First-principles data

At the DFT-HSE06 level, a neutral vacancy on the Sb sublattice (site 2 of 2) in In$_6$P$_3$AsSb$_2$ (P3m1) (36 atoms per supercell) (remark: doubtful: the moment doesn't fit the electron count, so bands are partly filled on this k-mesh) shows a computed energy gap between occupied and unoccupied states of 0.000 eV, a total spin moment m$_s$ of the cell of 0.500 μB and a maximum spin magnetic moment on a single atom of 0.060 μB. According to PBE0, a neutral S-on-W antisite (site 2 of 3) in W3MoS8 (Pmm2) (24-atom cell) has a computed energy gap between occupied and unoccupied states of 1.094 eV. According to PBE+D3(BJ), SiSn (Imm2) has a computed energy gap between occupied and unoccupied states of 0.098 eV. At the revPBE+D3(BJ) level, a neutral interstitial Cu atom in InAl$_2$Sb$_3$ (P3m1) (24 atoms per supercell) shows a computed energy gap between occupied and unoccupied states of 0.000 eV. According to RPBE, Be$_3$ZnO$_3$Se (Pm) has a computed energy gap between occupied and unoccupied states of 0.542 eV. According to DFT-PBEsol, a neutral vacancy on the Sb sublattice in half-Heusler LuNiSb (24 atoms per supercell) has a computed energy gap between occupied and unoccupied states of 0.000 eV. At the DFT (LDA) level, an As dopant on a Te site in Mo$_2$S$_3$Te (P-6m2) (substitution level 1/6) shows a computed energy gap between occupied and unoccupied states of 0.000 eV. At the WC level, a Si dopant on a N site (next to 6 Sc) in GaSc$_3$N$_4$ (P4/mmm) (25% Si doping) shows a computed energy gap between occupied and unoccupied states of 0.000 eV. At the GFN1-xTB (tight binding) level, a neutral vacancy on the Ge sublattice (site 3 of 9) in Ge$_3$Si (Cm) (36 atoms per supercell) shows a computed energy gap between occupied and unoccupied states of 0.000 eV. According to DFT-PBEsol, a Pt dopant on a Fe site in CdFe$_2$O$_4$ (I4$_1$/amd) (substitution level 1/8) (remark: doubtful: the moment doesn't fit the electron count, so bands are partly filled on this k-mesh) has a computed energy gap between occupied and unoccupied states of 0.000 eV. According to DFT (LDA), a neutral Al antisite on the P site (next to 1 Al and 3 Ga) in Ga$_3$AlP$_3$As (P3m1) (32 atoms per supercell) has a computed energy gap between occupied and unoccupied states of 0.000 eV. At the DFT-HSE06 level, a Ni dopant on a Ti site (site 2 of 2) in h-BaTiO$_3$ (substitution level 1/6) shows a computed energy gap between occupied and unoccupied states of 1.967 eV. At the r2SCAN+D3(BJ) level, tsumoite (BiTe) shows a computed energy gap between occupied and unoccupied states of 0.137 eV. At the PBE+D3(BJ) level, a Te dopant on a P site in In$_2$PAs (P2$_1$3) (25% Te doping) shows a computed energy gap between occupied and unoccupied states of 0.000 eV. According to DFT-r2SCAN, an As dopant on a Se site (next to 3 W) in WMoSe$_2$Te$_2$ (P3m1) (12.5% As doping) has a computed energy gap between occupied and unoccupied states of 0.000 eV. At the DFT (LDA) level, a Cd dopant on an Y site (6-fold site) in Y$_4$As$_2$S$_3$ (P-6m2) (substitution level 1/12) shows a computed energy gap between occupied and unoccupied states of 0.000 eV.